First-principles data

PBEsol ΔSCF on r²SCAN+rVV10 geometries gives a surface Ga atom (bonded to 3 N, and to C of the adsorbate; 0.1 Å below the adsorbate-free surface's top heavy atom) beside intact adsorbed hexafluoroacetylacetone (enol) on bare GaN(10-10) (coverage 1.01 per nm²) (remark: its lab check passed, but had no case like this; its calibration, in a metal, may not carry over; at best metastable, as a reacted form is lower) a core-level Ga 2p3/2 binding energy (from the vacuum level of the adsorbate-free surface, calibrated to one measured line) of 1122.13 eV.